Simulation summary

Within r2SCAN on r2SCAN+rVV10 geometries, a surface Co atom (bonded to H and 9 Co, and to 2 B of the adsorbate; level with the adsorbate-free surface's top heavy atom) beside reacted B2H6 (split into B2H5 (on Co) and H (on Co)) on bare Co(0001) (coverage 1.19 per nm²) (remark: other products may be lower) is found to have a Bader charge of Co (ground state) of 0.05 e, a Bader charge of Co (with the core hole, counting its charge) of -0.05 e, a local spin moment of Co (ground state) of 1.43 μB and a local spin moment of Co (with the core hole) of 0.24 μB.
A surface Co atom (bonded to 7 Si, and to Si of the adsorbate; 0.4 Å below the adsorbate-free surface's top heavy atom) beside reacted SiH(NMe2)3 (split into C6H18N3Si (on Co and Si) and H (on Co)) on bare CoSi<sub>2</sub>(111) slab whose topmost trilayer is Si–Co–Si (0.91 nm⁻² coverage) was studied in r2SCAN on r2SCAN+rVV10 geometries (remark: other products may be lower), where its Bader charge of Co (ground state) equals -1.25 e and its Bader charge of Co (with the core hole, counting its charge) equals -0.93 e.